Relaxed structures from a DFT study of these cases:
- an As vacancy with added 2 H near the interface of Al2O3 on As-terminated GaAs(001)
- an As vacancy near the interface of Al2O3 on As-terminated GaAs(001)

They can include metastable forms and reference structures, such as a clean host or a free molecule. Learned potentials proposed many of the starting structures, and made any amorphous part.

A periodic cell (Al56As55Ga48H6O78, charge +2, net moment 1 μB), relaxed in r2SCAN:
243
Lattice="11.3358 0 0 0 11.3358 0 -0.0883 -0.3394 31.3893" pbc="T T T"
As 3.632 3.503 0.249
As 10.149 3.959 0.183
H 11.255 5.101 0.344
As 1.253 6.597 0.273
As 7.528 7.297 0.312
As 0.887 0.374 0.38
As 10.347 9.988 0.56
As 4.856 10.119 0.733
As 6.564 0.545 0.919
Ga 8.516 5.375 1.551
Ga 11.306 2.446 1.723
Ga 5.371 2.643 1.739
Ga 2.744 5.262 1.695
Ga 0.085 8.039 1.819
Ga 5.899 8.164 1.895
Ga 2.779 10.992 1.899
Ga 8.59 10.896 2.079
As 7.079 3.922 3.009
As 4.264 6.716 3.071
As 1.393 3.845 3.202
As 9.892 6.687 3.171
As 4.155 1.138 3.292
As 9.939 1.141 3.288
As 1.47 9.462 3.264
As 7.166 9.513 3.462
Ga 5.685 5.315 4.518
Ga 8.445 2.561 4.605
Ga 11.313 5.273 4.6
Ga 2.901 8.053 4.641
Ga 0.041 10.96 4.637
Ga 2.781 2.522 4.721
Ga 5.643 11.021 4.68
Ga 8.588 8.052 4.752
As 7.092 1.098 6.043
As 4.292 3.925 6.023
As 9.893 3.904 6.05
As 1.434 6.668 6.027
As 4.255 9.54 6.047
As 1.416 1.036 6.083
As 7.078 6.663 6.052
As 9.983 9.548 6.073
Ga 8.525 10.979 7.449
Ga -0.019 2.456 7.459
Ga 5.677 2.499 7.469
Ga 2.86 5.291 7.466
Ga 8.5 5.295 7.496
Ga 0.057 8.118 7.469
Ga 5.692 8.134 7.452
Ga 2.846 10.951 7.488
As 4.277 1.049 8.873
As 9.933 1.042 8.887
As 1.43 3.856 8.86
As 7.097 3.883 8.904
As 4.276 6.721 8.864
As 9.94 6.724 8.873
As 1.445 9.528 8.902
As 7.113 9.551 8.86
Ga 2.845 2.445 10.294
Ga 8.534 2.472 10.297
Ga 0.021 5.287 10.271
Ga 5.694 5.329 10.295
Ga 2.864 8.105 10.298
Ga 8.521 8.137 10.298
Ga 0.008 10.939 10.305
Ga 5.711 10.977 10.289
As 1.435 1.02 11.713
As 7.145 1.056 11.706
As 4.266 3.908 11.68
As 9.918 3.923 11.711
As 1.453 6.666 11.698
As 7.113 6.718 11.737
As 4.299 9.518 11.681
As 9.926 9.531 11.73
Ga 5.756 2.557 13.047
Ga -0.013 2.472 13.07
Ga -0.008 8.037 13.088
Ga 5.718 8.156 13.146
Ga 2.874 10.895 13.088
Ga 2.876 5.282 13.151
Ga 8.542 5.349 13.204
Ga 8.538 10.979 13.162
As 4.394 1.057 14.372
As 9.985 1.085 14.533
As 1.425 3.851 14.55
As 1.458 9.401 14.46
As 7.116 3.892 14.619
As 4.302 6.701 14.598
As 9.985 6.705 14.64
As 7.123 9.541 14.56
Ga 2.633 2.067 15.618
Ga 0.117 10.893 15.847
Ga 5.731 11.036 15.908
Ga 8.572 2.413 16.111
Ga -0.033 5.132 16.07
As 5.508 5.113 16.078
Ga 2.708 7.97 16.051
Ga 8.568 8.19 16.075
As 3.751 10.07 17.087
As 9.576 10.154 17.106
Ga 6.971 6.753 17.196
As 1.907 0.548 17.323
As 7.044 1.004 17.536
As 10.147 3.534 17.591
As 1.4 6.467 17.575
H 5.955 2.087 17.701
H 0.345 7.544 17.746
Al 8.875 5.495 18.201
Al 9.973 9.861 19.386
Al 4.085 10.513 19.384
Al 6.595 7.093 19.521
O 9.637 6.074 19.688
O 5.216 0.466 20.031
O 10.853 8.348 19.951
O 8.333 10.153 20.084
O 2.442 10.485 20.107
Al 7.216 0.192 20.187
O 2.264 7.667 20.22
O 2.644 2.043 20.273
O 5.092 6.407 20.358
Al 1.144 9.148 20.37
O -0.037 10.695 20.41
Al 1.378 0.634 20.452
O 8.151 1.724 20.546
O 5.375 3.36 20.477
Al 1.524 5.993 20.463
O 4.826 9.229 20.471
Al 4.348 1.91 20.614
O 0.19 2.006 20.607
O 0.319 4.667 20.578
O 2.811 4.737 20.653
Al 3.946 7.693 20.724
O 7.906 4.597 20.775
O 7.72 7.686 20.774
Al 1.487 3.339 20.912
Al 9.899 4.781 20.939
Al 9.584 7.447 20.915
Al 7.069 3.083 20.979
Al 4.512 4.863 21.131
H 7.573 5.408 21.185
Al 9.92 1.685 21.277
H 4.677 9.766 21.341
Al 7.799 9.245 21.785
O 9.665 3.279 22.076
O 9.536 8.929 22.121
O 1.023 9.104 22.149
O 7.159 10.95 22.071
O 9.753 6.099 22.159
O 1.713 0.624 22.288
O 1.322 6.374 22.34
O 4.346 1.691 22.38
Al 10.866 10.146 22.368
O 10.053 0.422 22.488
O 3.735 7.744 22.466
O 6.918 2.816 22.724
O 1.486 3.458 22.84
O 4.811 4.927 22.801
O 4.242 10.258 22.78
Al 2.016 7.896 22.949
Al 3.341 0.336 22.975
O 6.653 8.536 23.167
Al 4.91 8.778 23.323
Al 8.546 3.05 23.444
Al 1.346 1.83 23.571
Al 5.463 2.298 23.595
Al 1.308 5.109 23.575
Al 7.547 0.173 23.716
Al 9.526 5.952 23.871
O 11.192 10.36 24.168
O 8.61 1.539 24.269
O 8.483 4.527 24.348
O 6.02 0.785 24.416
O 2.738 1.072 24.478
Al 4.584 5.101 24.529
O 8.735 7.39 24.453
Al 10.038 0.417 24.553
O -0.038 1.816 24.607
O 11.098 5.381 24.575
O 2.697 5.638 24.553
O 2.048 8.5 24.616
O 8.661 10.398 24.564
Al 6.743 7.663 24.824
O 4.903 3.324 24.856
O 4.91 8.236 24.976
O 6.286 5.946 25.053
Al 9.109 8.877 25.348
Al 0.762 9.518 25.361
Al 7.498 4.902 25.826
Al 3.434 8.969 25.826
O 4.229 10.552 25.954
Al 5.627 0.259 26.068
Al 2.852 0.511 26.176
Al 2.689 6.008 26.334
O 7.569 8.506 26.275
O 10.728 8.739 26.271
Al -0.01 1.97 26.393
O 4.111 5.012 26.429
Al 10.822 5.108 26.378
O 1.896 10.315 26.388
O 10.302 0.504 26.496
O 9.009 5.598 26.611
Al 4.715 3.369 26.659
O 4.487 1.488 26.81
O 1.72 1.851 26.798
O 10.625 3.472 26.933
O 6.548 3.801 26.915
O 1.092 5.613 26.943
O 7.022 -0.01 26.973
O 3.123 7.644 26.96
Al 7.718 8.375 28.001
Al 11.124 8.67 28.092
Al 10.327 0.295 28.269
O 3.748 3.124 28.39
Al 8.845 5.614 28.396
Al 1.777 2.357 28.538
O 7.438 6.701 28.498
O 9.416 8.59 28.611
Al 6.956 0.096 28.687
Al 4.459 1.374 28.732
O 11.186 1.772 28.689
Al 6.817 3.538 28.687
O 10.542 5.478 28.739
O 1.03 7.595 28.689
O 0.199 10.329 28.655
Al 2.953 7.674 28.761
Al 10.564 3.534 28.936
O 8.506 3.949 28.873
Al 1.036 5.718 28.874
O 5.144 -0.27 28.985
O 2.672 0.864 29.042
O 6.247 1.903 28.988
O 1.077 3.875 29.096
O 2.902 5.863 29.054
O 8.819 0.002 29.151
O 7.124 9.504 29.25
O 4.846 7.758 29.277
O 5.67 4.824 29.361
O 2.946 9.404 29.359
Al 1.759 10.724 29.54
Al 3.908 4.462 29.605
Al 6.105 6.533 29.732
Al 4.756 9.514 29.73
Al 8.822 9.697 29.968
H 6.855 0.363 30.845

A periodic cell (Al56As55Ga48H6O78, charge +1), relaxed in r2SCAN:
243
Lattice="11.3358 0 0 0 11.3358 0 -0.0883 -0.3394 31.3893" pbc="T T T"
As 9.632 3.45 0.041
As 3.657 3.513 0.248
As 1.144 6.52 0.269
As 7.548 7.292 0.304
As 0.889 0.391 0.38
H 0.075 5.464 0.497
As 10.346 10.006 0.555
As 4.867 10.136 0.73
As 6.578 0.57 0.92
Ga 8.587 5.265 1.4
Ga 11.172 2.506 1.627
Ga 2.719 5.25 1.692
Ga 5.395 2.662 1.754
Ga 0.057 8.047 1.82
Ga 5.908 8.159 1.878
Ga 2.772 10.999 1.89
Ga 8.593 10.92 2.085
As 7.089 3.95 3.01
As 4.251 6.715 3.057
As 9.855 6.657 3.125
As 1.334 3.83 3.159
As 4.143 1.146 3.286
As 9.952 1.143 3.302
As 1.457 9.465 3.258
As 7.157 9.516 3.454
Ga 5.666 5.302 4.508
Ga 8.425 2.549 4.59
Ga 11.286 5.274 4.57
Ga 2.881 8.046 4.63
Ga 0.017 10.948 4.644
Ga 2.729 2.517 4.691
Ga 8.564 8.021 4.722
Ga 5.621 11.015 4.673
As 7.067 1.091 6.045
As 4.248 3.915 6.012
As 9.871 3.901 6.044
As 1.406 6.66 6.022
As 4.231 9.533 6.05
As 1.392 1.027 6.09
As 7.048 6.656 6.055
As 9.953 9.519 6.069
Ga 8.495 10.96 7.443
Ga 11.284 2.449 7.457
Ga 5.639 2.49 7.46
Ga 2.826 5.28 7.462
Ga 8.471 5.281 7.493
Ga 0.027 8.101 7.47
Ga 5.664 8.124 7.455
Ga 2.82 10.942 7.492
As 4.247 1.041 8.886
As 9.898 1.028 8.892
As 1.396 3.848 8.872
As 7.062 3.869 8.911
As 4.242 6.71 8.872
As 9.907 6.708 8.885
As 1.412 9.516 8.911
As 7.082 9.54 8.874
Ga 2.811 2.436 10.305
Ga 8.492 2.45 10.308
Ga -0.019 5.269 10.286
Ga 5.657 5.314 10.304
Ga 2.828 8.091 10.308
Ga 8.487 8.119 10.31
Ga -0.03 10.926 10.313
Ga 5.676 10.964 10.303
As 1.398 1.007 11.729
As 7.103 1.039 11.737
As 4.229 3.898 11.705
As 9.878 3.899 11.732
As 1.414 6.652 11.717
As 4.26 9.506 11.702
As 7.073 6.7 11.757
As 9.889 9.516 11.751
Ga 5.712 2.543 13.078
Ga 11.288 2.45 13.095
Ga 11.291 8.022 13.11
Ga 2.833 10.884 13.109
Ga 2.829 5.269 13.178
Ga 8.496 5.323 13.225
Ga 5.677 8.14 13.168
Ga 8.491 10.948 13.193
As 4.339 1.048 14.414
As 1.414 9.396 14.492
As 9.945 1.056 14.559
As 1.378 3.836 14.586
As 4.252 6.694 14.626
As 7.078 9.51 14.607
As 7.066 3.875 14.658
As 9.938 6.69 14.651
Ga 2.583 2.058 15.679
Ga 0.071 10.877 15.892
Ga 5.669 11.01 15.937
Ga 8.544 2.386 16.136
As 5.441 5.101 16.108
Ga 11.215 5.112 16.084
Ga 2.699 8.009 16.086
Ga 8.483 8.095 16.115
As 9.542 10.072 17.142
As 3.702 10.098 17.178
Ga 7.006 6.601 17.297
As 1.851 0.522 17.394
As 7.03 0.952 17.567
As 10.117 3.52 17.6
As 1.353 6.45 17.581
H 0.308 7.552 17.716
H 5.939 2.032 17.768
Al 8.466 5.064 18.534
H 10.432 6.431 19.034
Al 6.199 7.452 19.408
Al 10.002 9.837 19.404
Al 4.221 10.327 19.516
O 9.684 6.172 19.603
O 10.89 8.31 20.005
O 5.29 0.352 20.106
O 5.068 8.838 20.089
O 8.322 10.036 20.149
Al 7.239 0.146 20.218
O 2.274 7.632 20.238
O 2.551 10.404 20.199
O 2.707 2.009 20.273
O 8.184 4.402 20.268
Al 1.455 0.607 20.439
O 5.455 3.307 20.433
O 5.058 6.331 20.363
Al 1.208 9.128 20.412
O 0.027 10.655 20.407
Al 1.559 5.961 20.481
O 8.228 1.628 20.553
Al 4.424 1.847 20.601
O 0.234 1.984 20.601
O 0.308 4.663 20.568
O 2.819 4.685 20.648
Al 3.949 7.648 20.753
Al 7.209 3.094 20.861
Al 1.513 3.311 20.907
Al 9.888 4.696 20.938
O 7.665 7.632 20.869
Al 9.672 7.484 21.032
Al 4.548 4.786 21.101
Al 9.962 1.664 21.279
H 7.344 6.975 21.51
Al 7.843 9.332 21.889
O 9.691 3.261 22.097
O 9.685 6.055 22.129
O 7.204 10.988 22.129
O 9.571 8.926 22.165
O 1.037 9.074 22.183
O 1.724 0.637 22.298
O 1.328 6.367 22.34
O 4.382 1.724 22.371
Al 10.936 10.163 22.406
O 10.101 0.409 22.487
O 3.76 7.764 22.475
O 6.983 2.897 22.636
O 1.479 3.466 22.834
O 4.808 4.842 22.787
O 4.181 10.301 22.937
Al 3.36 0.4 23.007
Al 2.047 7.878 22.991
O 6.678 8.533 23.139
Al 4.929 8.848 23.278
Al 5.505 2.408 23.537
Al 8.564 3.062 23.451
Al 1.34 1.846 23.582
Al 1.314 5.108 23.589
Al 7.552 0.219 23.775
Al 9.531 5.944 23.892
O 11.207 10.362 24.195
O 8.639 1.556 24.273
O 6.039 0.888 24.413
O 8.486 4.534 24.357
O 8.764 7.415 24.419
O 2.742 1.152 24.491
Al 4.592 5.11 24.519
O 2.712 5.676 24.531
Al 10.06 0.426 24.59
O -0.036 1.826 24.621
O 11.108 5.4 24.576
O 2.049 8.487 24.646
O 8.671 10.405 24.565
Al 6.721 7.696 24.84
O 4.952 3.358 24.862
O 4.941 8.289 24.946
O 6.296 5.971 25.027
Al 9.128 8.881 25.355
Al 0.781 9.519 25.388
Al 7.501 4.929 25.84
Al 3.464 9.021 25.811
O 4.25 10.603 25.972
Al 5.626 0.335 26.06
Al 2.861 0.561 26.183
Al 2.704 6.054 26.328
O 7.582 8.521 26.264
O 10.735 8.75 26.284
Al -0.012 2.003 26.422
O 4.117 5.045 26.404
Al 10.834 5.134 26.422
O 1.92 10.35 26.372
O 10.309 0.518 26.502
O 9.016 5.657 26.589
Al 4.726 3.408 26.669
O 4.485 1.541 26.812
O 1.726 1.89 26.802
O 10.611 3.498 26.918
O 6.546 3.845 26.925
O 1.118 5.642 26.94
O 3.161 7.686 26.947
O 7.025 0.039 26.954
Al 7.714 8.413 27.999
Al 11.125 8.693 28.113
Al 10.338 0.321 28.281
O 3.754 3.17 28.391
Al 8.854 5.671 28.382
Al 1.762 2.389 28.547
O 7.43 6.741 28.475
O 9.412 8.616 28.612
Al 6.961 0.146 28.675
Al 4.458 1.419 28.743
O 11.21 1.798 28.667
Al 6.816 3.585 28.708
O 10.555 5.52 28.709
O 1.051 7.631 28.678
Al 2.975 7.712 28.747
O 0.211 10.353 28.651
O 8.487 4.03 28.842
Al 1.05 5.753 28.899
O 5.151 -0.225 28.981
O 2.674 0.898 29.04
O 6.248 1.943 28.976
O 8.82 0.017 29.13
Al 10.552 3.561 29.083
O 1.077 3.908 29.128
O 2.918 5.904 29.053
O 7.114 9.541 29.238
O 4.857 7.797 29.266
O 5.665 4.868 29.362
O 2.96 9.438 29.352
Al 3.91 4.498 29.618
Al 1.769 10.753 29.551
Al 6.115 6.572 29.731
Al 4.774 9.554 29.726
Al 8.811 9.727 29.975
H 6.871 0.4 30.85

A periodic cell (Al56As55Ga48H6O78, charge +1), relaxed in r2SCAN:
243
Lattice="11.3358 0 0 0 11.3358 0 -0.0883 -0.3394 31.3893" pbc="T T T"
As 9.571 3.43 0.197
As 3.644 3.537 0.267
As 1.157 6.556 0.305
As 7.524 7.299 0.343
As 0.868 0.404 0.399
H 0.087 5.501 0.526
As 10.323 10.021 0.571
As 4.846 10.147 0.74
As 6.556 0.584 0.936
Ga 8.543 5.301 1.481
Ga 11.17 2.502 1.722
Ga 2.715 5.269 1.72
Ga 5.372 2.679 1.772
Ga 0.04 8.066 1.849
Ga 5.881 8.172 1.902
Ga 2.751 11.012 1.91
Ga 8.567 10.932 2.1
As 7.053 3.962 3.059
As 4.231 6.732 3.095
As 1.33 3.853 3.201
As 9.838 6.686 3.168
As 4.12 1.16 3.307
As 1.433 9.486 3.289
As 9.922 1.134 3.353
As 7.131 9.533 3.477
Ga 5.635 5.319 4.55
Ga 8.396 2.561 4.625
Ga 11.264 5.29 4.603
Ga 2.711 2.526 4.724
Ga 2.854 8.063 4.657
Ga -0.008 10.953 4.688
Ga 5.594 11.031 4.694
Ga 8.533 8.044 4.755
As 4.218 3.932 6.05
As 1.364 1.044 6.124
As 7.033 1.107 6.076
As 9.843 3.918 6.072
As 1.379 6.679 6.053
As 7.019 6.678 6.089
As 9.92 9.534 6.111
As 4.202 9.554 6.075
Ga 5.609 2.507 7.492
Ga 11.252 2.469 7.486
Ga 2.792 5.298 7.494
Ga 8.441 5.298 7.519
Ga -0.004 8.113 7.503
Ga 5.63 8.148 7.483
Ga 2.791 10.958 7.52
Ga 8.458 10.98 7.473
As 4.211 1.062 8.916
As 9.86 1.05 8.919
As 1.357 3.87 8.903
As 7.031 3.889 8.938
As 4.207 6.733 8.899
As 9.873 6.724 8.916
As 1.381 9.533 8.938
As 7.04 9.569 8.908
Ga 2.771 2.456 10.329
Ga 8.455 2.47 10.339
Ga 5.624 5.338 10.324
Ga 11.277 5.286 10.321
Ga 2.792 8.108 10.339
Ga 8.449 8.143 10.326
Ga 11.268 10.944 10.329
Ga 5.633 10.995 10.341
As 1.353 1.023 11.746
As 4.188 3.926 11.717
As 1.372 6.676 11.749
As 4.215 9.532 11.737
As 7.059 1.073 11.778
As 9.837 3.916 11.769
As 7.04 6.73 11.773
As 9.849 9.538 11.766
Ga 11.25 2.457 13.121
Ga 5.663 2.593 13.111
Ga 11.241 8.049 13.134
Ga 2.769 10.903 13.137
Ga 2.792 5.285 13.196
Ga 8.453 5.357 13.247
Ga 5.647 8.168 13.186
Ga 8.455 10.965 13.209
As 4.286 1.073 14.416
As 1.342 9.423 14.533
As 9.873 1.089 14.59
As 1.342 3.846 14.599
As 4.205 6.741 14.626
As 7.049 9.53 14.637
As 7.004 3.952 14.689
As 9.915 6.697 14.679
Ga 2.538 2.072 15.696
Ga -0.009 10.917 15.922
Ga 5.635 11.06 15.932
Ga 8.461 2.457 16.144
Ga 11.186 5.103 16.113
Ga 2.641 8.005 16.098
Ga 8.419 8.049 16.133
As 5.386 5.205 16.151
As 3.678 10.102 17.16
As 9.403 10.107 17.206
As 1.818 0.518 17.411
Ga 6.917 6.67 17.462
As 6.921 1.064 17.552
As 10.038 3.552 17.596
As 1.357 6.423 17.569
H 5.813 2.127 17.66
H 0.279 7.469 17.731
Al 8.552 5.232 18.604
Al 10.571 9.67 19.114
Al 6.732 8.4 19.244
H 5.588 6.119 19.452
Al 4.238 10.331 19.484
O 9.691 6.154 19.631
O 11.179 8.216 19.949
O 7.553 9.819 19.991
O 5.256 0.357 20.122
O 5.098 8.858 20.052
O 2.426 7.582 20.191
O 2.642 10.404 20.229
Al 7.105 0.15 20.306
O 2.708 2.002 20.255
O 8.131 4.396 20.254
O 5.06 6.127 20.308
O 0.177 10.597 20.335
Al 1.501 0.596 20.425
O 5.442 3.256 20.446
Al 1.556 5.951 20.386
O 8.2 1.575 20.54
O 0.316 4.64 20.541
Al 1.42 9.07 20.462
Al 4.4 1.826 20.617
O 0.244 1.941 20.58
O 2.801 4.637 20.609
Al 4.101 7.578 20.67
O 7.708 7.599 20.778
Al 7.215 3.074 20.851
Al 1.485 3.301 20.871
Al 9.877 4.768 20.866
Al 9.757 7.436 20.851
Al 4.483 4.648 21.147
H 7.391 6.737 21.082
Al 9.958 1.662 21.247
Al 7.771 9.248 21.827
O 9.561 8.989 21.855
O 9.682 3.266 22.038
O 9.746 6.103 22.107
O 7.287 10.971 22.14
O 1.11 9.036 22.19
O 1.782 0.6 22.274
O 1.396 6.346 22.272
Al 10.958 10.11 22.31
O 10.15 0.363 22.407
O 4.398 1.703 22.385
O 3.856 7.701 22.404
O 6.99 2.893 22.637
O 1.502 3.448 22.805
O 4.774 4.814 22.807
Al 3.399 0.357 23.016
Al 2.135 7.815 22.964
O 4.211 10.254 22.956
O 6.696 8.502 23.126
Al 4.956 8.797 23.271
Al 8.592 3.069 23.421
Al 1.398 1.822 23.524
Al 1.336 5.103 23.525
Al 5.528 2.392 23.55
Al 7.576 0.204 23.784
Al 9.552 5.972 23.829
O 11.175 10.245 24.124
O 8.688 1.538 24.21
O 8.529 4.546 24.339
O 6.059 0.867 24.413
O 8.793 7.436 24.395
Al 10.088 0.366 24.506
O 2.774 1.137 24.483
O 0.013 1.708 24.519
Al 4.606 5.096 24.542
O 11.143 5.451 24.499
O 2.705 5.671 24.522
O 2.103 8.449 24.614
O 8.685 10.389 24.564
Al 6.762 7.673 24.832
O 4.991 3.346 24.879
O 4.966 8.25 24.942
O 6.333 5.95 25.031
Al 0.801 9.469 25.328
Al 9.158 8.877 25.363
Al 7.553 4.915 25.84
Al 3.485 8.989 25.795
O 4.256 10.574 25.976
Al 5.625 0.316 26.058
Al 2.86 0.534 26.173
Al 0 1.975 26.284
Al 10.859 5.095 26.287
Al 2.684 6.036 26.324
O 7.614 8.494 26.271
O 10.766 8.737 26.276
O 1.914 10.325 26.319
O 4.11 5.034 26.395
O 10.335 0.502 26.468
O 10.624 3.464 26.626
O 9.072 5.646 26.612
Al 4.748 3.403 26.686
O 4.477 1.52 26.804
O 1.696 1.837 26.811
O 7.025 0.024 26.948
O 6.577 3.853 26.938
O 1.085 5.629 26.949
O 3.152 7.669 26.943
Al 7.747 8.391 28.009
Al 11.149 8.722 28.098
Al 10.329 0.367 28.252
O 3.818 3.177 28.381
Al 8.895 5.617 28.401
O 7.48 6.72 28.509
Al 1.648 2.347 28.551
O 9.441 8.638 28.608
O 0.215 10.393 28.646
Al 6.956 0.141 28.668
Al 4.447 1.422 28.734
O 11.134 1.866 28.721
Al 6.827 3.573 28.722
O 1.041 7.624 28.678
Al 2.966 7.702 28.745
O 8.504 3.988 28.892
O 10.553 5.451 28.89
Al 1.036 5.735 28.893
O 5.141 -0.23 28.984
O 6.252 1.929 28.973
O 2.907 5.893 29.044
O 8.82 0.04 29.114
O 2.65 0.916 29.059
O 1.091 3.891 29.198
O 7.136 9.537 29.234
O 4.86 7.792 29.27
Al 10.55 3.579 29.394
O 5.678 4.868 29.378
O 2.947 9.433 29.355
Al 3.915 4.493 29.612
Al 1.764 10.757 29.571
Al 6.131 6.569 29.74
Al 4.76 9.55 29.731
Al 8.834 9.757 29.953
H 6.852 0.408 30.867

A periodic cell (Al56As55Ga48H6O78, charge +1), relaxed in r2SCAN:
243
Lattice="11.3358 0 0 0 11.3358 0 -0.0883 -0.3394 31.3893" pbc="T T T"
As 9.626 3.437 0.074
As 3.647 3.501 0.278
As 1.155 6.521 0.292
As 7.544 7.29 0.31
As 0.888 0.392 0.392
H 0.09 5.468 0.546
As 10.355 10.006 0.58
As 4.871 10.139 0.746
As 6.586 0.574 0.92
Ga 8.603 5.279 1.414
Ga 11.187 2.524 1.649
Ga 2.739 5.266 1.708
Ga 5.41 2.672 1.758
Ga 0.076 8.062 1.837
Ga 5.922 8.176 1.895
Ga 2.783 11.017 1.9
Ga 8.606 10.941 2.094
As 7.101 3.974 3.015
As 4.269 6.737 3.069
As 9.871 6.681 3.136
As 1.351 3.855 3.174
As 4.157 1.167 3.292
As 9.967 1.163 3.313
As 1.474 9.488 3.271
As 7.174 9.541 3.464
Ga 5.691 5.336 4.516
Ga 8.448 2.586 4.593
Ga 11.309 5.309 4.578
Ga 2.908 8.081 4.637
Ga 2.755 2.549 4.697
Ga 8.589 8.056 4.73
Ga 0.041 10.981 4.652
Ga 5.643 11.05 4.677
As 7.089 1.135 6.043
As 9.894 3.942 6.047
As 4.271 3.956 6.014
As 1.43 6.702 6.024
As 1.415 1.068 6.096
As 7.072 6.699 6.062
As 4.255 9.576 6.054
As 9.976 9.562 6.074
Ga 8.524 11.016 7.438
Ga -0.022 2.503 7.458
Ga 5.671 2.543 7.458
Ga 2.857 5.332 7.46
Ga 8.505 5.333 7.494
Ga 0.059 8.153 7.468
Ga 5.694 8.181 7.457
Ga 2.852 10.994 7.494
As 4.279 1.103 8.883
As 9.923 1.089 8.889
As 1.426 3.909 8.869
As 7.094 3.926 8.906
As 4.271 6.769 8.867
As 9.94 6.769 8.882
As 1.442 9.572 8.908
As 7.112 9.61 8.871
Ga 2.849 2.507 10.296
Ga 8.526 2.519 10.309
Ga 0.022 5.342 10.282
Ga 5.7 5.386 10.291
Ga 2.865 8.157 10.304
Ga 8.524 8.194 10.296
Ga 0.004 10.993 10.299
Ga 5.718 11.047 10.303
As 1.43 1.081 11.705
As 4.274 3.976 11.687
As 9.91 3.986 11.722
As 1.453 6.727 11.72
As 7.11 6.787 11.74
As 4.303 9.582 11.683
As 9.92 9.593 11.737
As 7.139 1.126 11.754
Ga -0.013 2.53 13.063
Ga 5.752 2.655 13.093
Ga -0.012 8.112 13.099
Ga 2.874 10.968 13.073
Ga 2.9 5.355 13.164
Ga 8.538 5.429 13.209
Ga 5.724 8.234 13.153
Ga 8.538 11.026 13.194
As 4.372 1.129 14.379
As 9.98 1.161 14.54
As 1.447 3.902 14.532
As 1.463 9.486 14.456
As 4.304 6.809 14.617
As 7.117 9.589 14.613
As 7.108 4.027 14.668
As 9.976 6.785 14.652
Ga 2.627 2.131 15.659
Ga 0.147 10.989 15.837
Ga 5.725 11.136 15.913
Ga 0 5.203 16.017
Ga 8.56 2.513 16.106
Ga 2.719 8.091 16.06
As 5.529 5.303 16.155
Ga 8.547 8.219 16.152
As 3.749 10.184 17.134
As 9.607 10.238 17.084
As 1.905 0.604 17.373
As 7.007 1.142 17.527
As 10.216 3.594 17.537
As 1.447 6.502 17.54
Ga 7.002 6.811 17.519
H 5.902 2.214 17.626
H 0.382 7.559 17.771
Al 9.008 5.573 18.13
Al 9.993 9.815 19.327
Al 6.92 8.42 19.435
H 5.528 6.182 19.462
Al 4.185 10.344 19.484
O 9.606 6.1 19.707
O 8.018 9.967 19.706
O 10.838 8.323 19.949
H 7.545 5.141 20.027
O 5.271 0.337 20.133
O 5.141 8.908 20.061
O 4.898 6.149 20.236
O 2.287 7.603 20.22
O 2.515 10.384 20.165
Al 7.163 0.079 20.296
O 2.649 1.96 20.306
Al 1.399 0.576 20.447
Al 1.166 9.082 20.368
O -0.018 10.651 20.384
O 5.367 3.237 20.499
Al 1.524 5.931 20.51
O 8.154 1.565 20.592
Al 4.348 1.784 20.65
O 0.181 1.955 20.593
O 7.949 4.441 20.578
O 0.272 4.635 20.591
Al 4.025 7.652 20.624
O 2.747 4.609 20.677
Al 1.44 3.28 20.924
Al 9.836 4.772 20.928
O 7.745 7.799 20.912
Al 7.091 2.98 20.957
Al 9.574 7.436 20.954
Al 4.438 4.68 21.174
Al 9.923 1.653 21.292
O 9.597 3.25 22.058
O 9.605 8.957 22.136
O 1.046 9.061 22.141
O 7.283 10.806 22.107
O 9.737 6.072 22.175
Al 7.844 9.077 22.186
O 1.66 0.579 22.312
O 1.348 6.333 22.349
O 4.329 1.617 22.415
O 3.795 7.708 22.369
Al 10.943 10.156 22.391
O 10.09 0.402 22.496
O 6.91 2.76 22.714
O 4.75 4.855 22.825
O 1.433 3.415 22.853
Al 2.068 7.862 22.921
Al 3.28 0.297 23.029
O 4.115 10.205 23.008
O 6.621 8.492 23.346
Al 4.868 8.747 23.33
Al 8.525 3.013 23.462
Al 1.301 1.799 23.603
Al 5.452 2.251 23.612
Al 1.283 5.073 23.598
Al 7.557 0.139 23.764
Al 9.506 5.91 23.891
O 11.213 10.344 24.188
O 8.615 1.493 24.278
O 6.025 0.74 24.43
O 8.461 4.482 24.373
O 8.753 7.373 24.45
O 2.692 1.069 24.512
Al 10.049 0.379 24.606
Al 4.546 5.04 24.561
O 11.08 5.339 24.588
O 2.673 5.586 24.576
O 2.021 8.42 24.605
O 8.661 10.329 24.569
O -0.068 1.792 24.652
O 4.898 3.273 24.877
Al 6.616 7.615 24.961
O 4.823 8.15 24.989
O 6.26 5.886 25.1
Al 9.083 8.813 25.4
Al 0.747 9.442 25.362
Al 3.386 8.947 25.835
Al 7.491 4.852 25.869
O 4.222 10.508 26.009
Al 5.609 0.223 26.095
Al 2.833 0.474 26.202
O 7.535 8.456 26.318
O 10.707 8.704 26.294
O 4.083 4.965 26.441
Al 10.807 5.061 26.404
Al 2.664 5.972 26.364
O 1.893 10.249 26.367
O 10.283 0.459 26.522
Al -0.036 1.944 26.454
O 9.001 5.587 26.623
Al 4.699 3.328 26.69
O 4.468 1.455 26.822
O 1.704 1.805 26.829
O 10.592 3.441 26.949
O 6.522 3.758 26.938
O 7.017 -0.042 26.983
O 1.068 5.58 26.972
O 3.093 7.615 26.973
Al 7.698 8.349 28.052
Al 11.109 8.643 28.123
Al 10.316 0.261 28.303
O 3.74 3.095 28.407
Al 8.838 5.597 28.416
O 7.417 6.673 28.508
Al 1.741 2.319 28.571
O 9.398 8.566 28.637
Al 6.946 0.076 28.704
O 11.189 1.739 28.689
Al 6.789 3.515 28.723
O 1.016 7.571 28.706
O 0.198 10.3 28.67
Al 4.44 1.345 28.753
O 10.525 5.45 28.796
Al 2.937 7.649 28.772
O 8.457 3.956 28.863
Al 1.015 5.692 28.921
O 5.131 -0.298 28.987
O 6.224 1.873 28.994
O 2.661 0.834 29.066
Al 10.539 3.507 29.117
O 2.888 5.839 29.06
O 8.804 -0.042 29.16
O 1.067 3.843 29.153
O 4.831 7.734 29.289
O 7.099 9.484 29.279
O 5.644 4.808 29.378
O 2.933 9.374 29.384
Al 3.885 4.439 29.623
Al 1.748 10.696 29.582
Al 4.749 9.491 29.749
Al 6.092 6.51 29.756
Al 8.799 9.668 30.014
H 6.871 0.401 30.849
